## SiGeO4 (P63, #173)
PBE results
remark: doubtful: the cell and its end members may not have kept one structure
mixing energy relative to SiO2 and GeO2 in the P6322 structure: 12.19 meV atom⁻¹

## Si3GeO8 (P3, #143)
WC results
remark: doubtful: it includes the strain energy of another functional's geometry
mixing energy relative to SiO2 and GeO2 in the P6322 structure: 6.396 meV atom⁻¹

## SiGe3O8 (P3)
PBE results
remark: doubtful: the cell and its end members may not have kept one structure
mixing energy relative to SiO2 and GeO2 in the P6322 structure: 6.928 meV atom⁻¹